DFT results

With r2SCAN+rVV10, we obtain for a wurtzite Ga0.67Sc0.33N(0001) film sandwiched between two Pt(111) electrodes under short-circuit boundary conditions (8 cation planes thick, ordered alloy with zigzag chains of the rarer cation, fcc Pt strained to fit the film, abrupt single-domain model, at the interface that the polarization points toward) (remark: not checked against measurements) an areal number density of film Ga to electrode Pt contacts of 10.6 per nm², a smallest interatomic separation between film-side Ga and electrode-side Pt of 2.49 angstrom, a mean interfacial bond length between film Ga and electrode Pt of 2.69 angstrom, an areal number density of film Sc to electrode Pt contacts of 10.6 per nm², a smallest interatomic separation between film-side Sc and electrode-side Pt of 2.74 angstrom and a mean interfacial bond length between film Sc and electrode Pt of 2.94 angstrom.